[hybrid DFT (HSE06)] tetragonal YRhP (yttrium rhodium phosphide) [I4_1md]: cell volume per atom = 18.3 Å³/atom
[DFT-PBEsol] Cs2CdGeTe4 [I-42m]: Debye temperature (elastic) = 117.2 K